Computed values

Within r²SCAN, an O atom (bonded to 1 Ga and 2 Zn; 3.05 Å from the defect) at an O vacancy holding one H (charge +1; as H on metal; the missing O was bonded to 1 Ga and 2 Zn; nearest metals Ga at 1.8 Å, Zn at 1.9 Å, Zn at 2.6 Å, Zn at 3.4 Å and Ga at 3.4 Å) in a-GaZnO (Ga:Zn = 1:2) (remark: not checked against measurements; a learned potential made the glass; without the cell's charged background, about 0.2 eV higher per unit of positive charge; with the core hole its sign may differ) is found to have an initial-state O 1s core-level binding energy shift relative to the O average in the defect-free film of 0.10 eV and an O 1s BE shift (initial state only, same atom, defective minus pristine) of 0.13 eV.
Within r²SCAN, an O atom (bonded to 4 In; 2.97 Å from the defect) at an O vacancy (charge 0; the missing O was bonded to 3 In; nearest metals In at 2.1 Å, In at 2.2 Å, In at 2.8 Å, In at 3.6 Å and In at 3.6 Å) in amorphous multicomponent oxide with In, Ga and Zn cations in a mole ratio of 10:1:1 (remark: not checked against measurements; a learned potential made the glass; it may ionize in a larger cell; includes a lasting rearrangement of the glass; with the core hole its sign may differ) is found to have an initial-state O 1s core-level binding energy shift relative to the O average in the defect-free film of 0.34 eV and an O 1s BE shift (initial state only, same atom, defective minus pristine) of 0.15 eV.
Within r²SCAN, an O atom (bonded to 3 In and 1 Zn; 2.66 Å from the defect) at an O vacancy (charge 0; the missing O was bonded to 4 In; nearest metals In at 1.7 Å, In at 2.4 Å, In at 2.5 Å, In at 2.8 Å and Zn at 3.7 Å) in a-InZnO (In:Zn = 2:1) (remark: not checked against measurements; a learned potential made the glass; includes a lasting rearrangement of the glass; with the core hole its sign may differ) is found to have an initial-state O 1s core-level binding energy shift relative to the O average in the defect-free film of 0.35 eV and an O 1s BE shift (initial state only, same atom, defective minus pristine) of 0.59 eV.
Within r²SCAN, an O atom (bonded to 1 In and 3 Zn; 3.10 Å from the defect) at an O vacancy (charge 0; the missing O was bonded to 1 In and 3 Zn; nearest metals In at 1.7 Å, Zn at 1.8 Å, Zn at 2.1 Å, Zn at 2.5 Å and In at 3.3 Å) in a-InZnO (In:Zn = 1:3) (remark: not checked against measurements; a learned potential made the glass; it may ionize in a larger cell; with the core hole its sign may differ) is found to have an initial-state O 1s core-level binding energy shift relative to the O average in the defect-free film of 0.01 eV and an O 1s BE shift (initial state only, same atom, defective minus pristine) of -0.41 eV.
Within r²SCAN, an O atom (bonded to 3 In; 3.54 Å from the defect) at interstitial H (charge -1; as H on metal; nearest metals Ga at 1.6 Å, Ga at 2.9 Å, In at 3.0 Å, Zn at 3.5 Å and Ga at 3.5 Å) in amorphous In-Ga-Zn oxide (In:Ga:Zn = 3:2:1) (remark: not checked against measurements; a learned potential made the glass; usually not the lowest form at this charge; without the cell's charged background, about 0.2 eV higher per unit of positive charge; with the core hole its sign may differ) is found to have an initial-state O 1s core-level binding energy shift relative to the O average in the defect-free film of -0.03 eV and an O 1s BE shift (initial state only, same atom, defective minus pristine) of 0.06 eV.
Within r²SCAN, an O atom (bonded to 1 In, 1 Ga and 1 Zn; to 2 In, 1 Ga and 1 Zn without the defect; 3.19 Å from the defect) at an O vacancy (charge +2; the missing O was bonded to 2 In and 2 Ga; nearest metals Ga at 2.4 Å, In at 2.5 Å, Ga at 2.6 Å, In at 2.9 Å and In at 3.6 Å) in amorphous multicomponent oxide with In, Ga and Zn cations in a mole ratio of 2:3:1 (remark: not checked against measurements; a learned potential made the glass; without the cell's charged background, about 0.2 eV higher per unit of positive charge; with the core hole its sign may differ) is found to have an initial-state O 1s core-level binding energy shift relative to the O average in the defect-free film of -0.53 eV and an O 1s BE shift (initial state only, same atom, defective minus pristine) of 0.13 eV.
An O atom (bonded to 4 In; 2.83 Å from the defect) at interstitial H (charge +1; as a hydroxyl; nearest metals In at 2.6 Å, In at 2.7 Å, In at 2.8 Å, In at 2.9 Å and In at 2.9 Å) in In2O3 in the amorphous state was studied in r²SCAN (remark: not checked against measurements; a learned potential made the glass; without the cell's charged background, about 0.2 eV higher per unit of positive charge; with the core hole its sign may differ), where its initial-state O 1s core-level binding energy shift relative to the O average in the defect-free film equals 0.38 eV and its O 1s BE shift (initial state only, same atom, defective minus pristine) equals 0.11 eV.
An O atom (neighbours Ga at 1.86 Å (which has 4 O), Ga at 1.89 Å (4 O), Zn at 1.97 Å (4 O)) in a-GaZnO (Ga:Zn = 1:1) (melt-quench model no. 8, without defects) was studied in r²SCAN (remark: not checked against measurements; a learned potential made the glass), where its initial-state O 1s core-level binding energy shift relative to the O average in the defect-free film equals 0.28 eV.
Within r²SCAN, an O atom (bonded to 1 In, 1 Ga and 1 Zn; 2.36 Å from the defect) at an O vacancy (charge +2; the missing O was bonded to 2 In and 1 Ga; nearest metals Ga at 2.1 Å, In at 2.2 Å, In at 2.3 Å, In at 3.2 Å and Zn at 3.3 Å) in amorphous multicomponent oxide with In, Ga and Zn cations in a mole ratio of 3:1:1 (remark: not checked against measurements; a learned potential made the glass; includes a lasting rearrangement of the glass; without the cell's charged background, about 0.2 eV higher per unit of positive charge; with the core hole its sign may differ) is found to have an initial-state O 1s core-level binding energy shift relative to the O average in the defect-free film of 0.41 eV and an O 1s BE shift (initial state only, same atom, defective minus pristine) of 0.25 eV.
An O atom (bonded to 2 Ga and 1 Zn; 3.78 Å from the defect) at interstitial H (charge -1; as H on metal; nearest metals Ga at 1.5 Å, Ga at 3.3 Å, Zn at 3.3 Å, Ga at 3.3 Å and Ga at 3.4 Å) in a-GaZnO (Ga:Zn = 2:1) was studied in r²SCAN (remark: not checked against measurements; a learned potential made the glass; usually not the lowest form at this charge; includes a lasting rearrangement of the glass; without the cell's charged background, about 0.2 eV higher per unit of positive charge; with the core hole its sign may differ), where its initial-state O 1s core-level binding energy shift relative to the O average in the defect-free film equals -0.20 eV and its O 1s BE shift (initial state only, same atom, defective minus pristine) equals -0.21 eV.
An O atom (bonded to 3 In; 3.33 Å from the defect) at interstitial H (charge -1; as a hydroxyl; nearest metals Zn at 2.3 Å, Zn at 2.6 Å, In at 2.7 Å, In at 2.7 Å and In at 3.0 Å) in a-InZnO (In:Zn = 5:1) was studied in r²SCAN (remark: not checked against measurements; a learned potential made the glass; it may ionize in a larger cell; metals trap two of the electrons, and in HSE06 such forms are almost never as stable as charge +1; includes a lasting rearrangement of the glass; without the cell's charged background, about 0.2 eV higher per unit of positive charge; with the core hole its sign may differ), where its initial-state O 1s core-level binding energy shift relative to the O average in the defect-free film equals -0.38 eV and its O 1s BE shift (initial state only, same atom, defective minus pristine) equals -0.07 eV.
An O atom (bonded to 3 In; 3.33 Å from the defect) at an O vacancy holding two H (charge +2; as one H on metal and a hydroxyl; the missing O was bonded to 2 In and 1 Ga; nearest metals Ga at 1.8 Å, In at 2.3 Å, In at 2.9 Å, In at 3.7 Å and Ga at 3.7 Å) in a-InGaO (In:Ga = 1:1) was studied in r²SCAN (remark: not checked against measurements; a learned potential made the glass; without the cell's charged background, about 0.2 eV higher per unit of positive charge; with the core hole its sign may differ), where its initial-state O 1s core-level binding energy shift relative to the O average in the defect-free film equals -0.23 eV and its O 1s BE shift (initial state only, same atom, defective minus pristine) equals 0.07 eV.